Crystal & Space group & Case & Theory & Electronic density of states near the Fermi level (within about 0.2 eV) [states/eV per atom] \\
\hline
HfZr2N3 & P-3m1 & (10-10) surface, 5.6 Å film & WC & 0.477 \\